{"formula": "the gas-phase ligand exchange Ru(dmpd)2 + AlCl3 → Ru(dmpd)Cl + Al(dmpd)Cl2", "case": "dmpd: 2,4-dimethylpentadienyl", "xc": "PW6B95-D3(BJ)//ωB97X-D3(BJ)", "remark": "not checked against measurements", "transition-state enthalpy at 298 K (relative to the separated reactants, singlet path, step 1 of 2) [kJ/mol]": -33.6}